Simulation summary

compound & symmetry & case & method & remark & result \\
\hline
SiH2(NMe2)2 adsorbed on bare NiSi(010), in the setting Pnma, whose b is the shortest axis & - & adsorbed without dissociation, 0.89/nm² & r2SCAN+rVV10 & the thin slab distorts; the surface is metastable, as it has a lower form & shortest adsorbate–surface Si–Ni distance 2.22 Å; shortest adsorbate–surface N–Si distance 1.94 Å; shortest adsorbate–surface H–Ni distance 1.60 Å; maximum change in Si–N bond length upon adsorption 0.188 Å; maximum change in Si–H bond length upon adsorption 0.184 Å; maximum change in C–N bond length upon adsorption 0.036 Å \\
bare Co(0001) & - & bis(ethylcyclopentadienyl)ruthenium adsorbed on a full inhibitor layer of 3-hexyne (bound by hexyne → C6H9* + ½ H2; 3.4 per nm²), 1.47 nm² cell, gas at 10 Pa & transition-state theory on optB88-vdW//r2SCAN+rVV10 & not checked against measurements; with estimated vibrations & common logarithm of the fraction of sites occupied by the intact molecule at equilibrium at 250 °C, disregarding reactions -6.5 \\
gas-phase protolysis Cu(hfac)(vtms) + HCl → Cu(vtms)Cl + Hhfac & - & Hhfac: hexafluoroacetylacetone (enol), hfac: hexafluoroacetylacetonate, vtms: vinyltrimethylsilane, SiC5H12 & PW6B95-D3(BJ)//ωB97X-D3(BJ) & the same calculation in ωB97M-V missed its lab check on transition metals' reaction enthalpies & reaction enthalpy ΔH_r (298 K) 16.0 kJ mol⁻¹ \\
α-cristobalite SiO2(101) with 4.9 single silanols per nm², after replacing 2.5 OH per nm² by Cl & - & 1.63 nm² slab cell & HSE06//r2SCAN+rVV10 & - & energy of the slab's highest occupied electronic state, with the vacuum level at zero -9.28 eV; lowest unoccupied state of the slab, referenced to the vacuum level -1.52 eV \\
the gas-phase dissociation SnS2 → SnS + S & - & - & r2SCAN-D4//ωB97X-D3(BJ) & not checked against measurements & ΔE_diss(0 K) 2.51 eV \\
amorphous phase of In-Ga-Zn-O with 10:1:1 cation stoichiometry & - & In atom (bonded to 6 O; to 5 O without the defect; 2.84 Å from the defect) at interstitial H (charge -1; as a hydroxyl; nearest metals In at 2.5 Å, In at 2.8 Å, In at 2.8 Å, Ga at 2.8 Å and Zn at 2.9 Å) & HSE06 on r2SCAN geometries & such values missed their lab check, which had only other elements; a learned potential made the glass; it may ionize in a larger cell; metals trap two of the electrons, and in HSE06 such forms are almost never as stable as charge +1; includes a lasting rearrangement of the glass & ¹¹⁵In C_Q -103 MHz \\
gaseous Mo(NtBu)2I2 & - & - & PBE0-D3(BJ) & - & dipole moment 4.69 D; HOMO level -6.98 eV; computed frontier orbital energy gap 4.40 eV; zero point energy 669.8 kJ mol⁻¹; standard absolute molar entropy, 298 K 596 J/(mol K); harmonic vibrational frequency of the most intense IR band 1265 cm⁻¹ \\
gas-phase dissociative electron attachment e⁻ + PCl2(NEtMe) → PCl(NEtMe) + Cl⁻ & - & - & r2SCAN-D4//ωB97X-D3(BJ) & not checked against measurements & reaction threshold energy from thermochemistry at 0 K -0.12 eV \\
gaseous MoBr(CO)2 & - & name: bromodicarbonylmolybdenum & B2GP-PLYP-D3(BJ)//ωB97X-D3(BJ) & not checked against measurements & vertical detachment energy of the anion 3.11 eV \\
O_i in amorphous Ga2O3 & - & site where the 0 charge state forms a peroxide anion, each O coordinated to two Ga, at 1.95 and 1.97 Å for one O and 1.91 and 2.03 Å for the other & HISS & a learned potential made the glass; not checked against measurements, and a related check on crystals missed; a single hole may be bound too weakly; one site in one model & (0/-1) acceptor level below the conduction band 1.59 eV; (-1/-2) double acceptor level below the conduction band 2.29 eV; (0/-1) acceptor level above the valence band 3.06 eV; (-1/-2) double acceptor level above the valence band 2.36 eV \\
adsorbed SiN on Al/Ir-terminated IrAl(110) & - & - & rev-vdW-DF2 & this method missed its lab check & energy of formation from NH3(g), SiH4(g) and H2(g) -0.20 eV \\
amorphous WO3 with 4.1 OH per nm² (a model of tungsten's native oxide) & - & reaction Hf(NMe2)4 → HfC8H24N4(H2)* (in which the surface's O-H bond parts, with what it took from the surface in brackets; Hf(NMe2)4 = tetrakis(dimethylamido)hafnium) at a full inhibitor layer of (dimethylamino)trimethylsilane (bound by SiMe3(NMe2) + H* → SiC3H9* + C2H7N; 2.7 per nm²), less one molecule per cell,, 1.46 nm² cell, gas at 10 Pa & transition-state theory on rev-vdW-DF2//r2SCAN+rVV10 & not checked against measurements; an unconfirmed saddle; one patch of a glass that a learned potential made; the product can fall back, so it assumes a further step that takes 1 s; with estimated vibrations & log10 of the net rate per site in s⁻¹ at 150 °C, ignoring competing reactions -18.4; log10 of the net rate per site in s⁻¹ at 250 °C, ignoring competing reactions -18.5; log10 of the net rate per site in s⁻¹ at 350 °C, ignoring competing reactions -18.5 \\
one Ru atom on free-standing monolayer 1H-MoS2 with one Mo vacancy & - & - & rev-vdW-DF2 on r2SCAN+rVV10 geometries & not checked against measurements; a trap on the path costs more to leave; leaving the opening costs more & energy barrier for passing through the monolayer from the landing site 0.18 eV \\
NbSi2 (niobium disilicide) & P6222, No. 180 & Co atom occupying a Si lattice site & DFT (r2SCAN) & not checked against measurements & formation energy relative to the most stable Co site in the extreme Nb-rich limit, where a native defect has zero formation energy 0.00 eV; formation energy relative to the most stable Co site in the extreme Si-rich limit, where a native defect has zero formation energy 3.75 eV; formation energy above that of the most favorable Co site, for chemical potentials at the middle of their allowed range 0.35 eV \\
single Mo adatom on bare CoSi2(111), ending in a Si-Co-Si trilayer & - & - & transition-state theory on RPBE with r2SCAN+rVV10's prefactor & the same calculation in r2SCAN+rVV10 missed its lab check on barriers & Γ_hop per path in the easiest direction at 25 °C 1.9e-28 s⁻¹; Γ_hop per path in the easiest direction at 100 °C 3e-20 s⁻¹; Γ_hop per path in the easiest direction at 250 °C 6.9e-11 s⁻¹; Γ_hop per path in the easiest direction at 400 °C 1.1e-05 s⁻¹ \\
NH2/NH-terminated β-Si3N4(0001) with 6.0 NH2 nm⁻² and 6.0 NH nm⁻² & - & C atom (in C5MoO5; bonded to O and Mo; C-O 1.15 Å, C-Mo 1.97 Å) of the adsorbed product of the step Mo(CO)6 → Mo(CO)5* + CO, areal coverage of 0.67 per square nanometer & PBEsol ΔSCF on r2SCAN+rVV10 geometries & its lab check passed, but had no case like this; the product may have lower forms & C 1s XPS binding energy referred to the vacuum level of the surface before adsorption and calibrated to a single measured peak 290.40 eV \\